Compound  Symmetry  Functional  Remark  Mixing energy relative to Sr2HfTiO6 and Sr2ZrTiO6 in the Amm2 structure [meV/atom]
HfO12Sr4Ti2Zr  No. 25  PBE0  doubtful: it includes the strain energy of another functional's geometry  0.034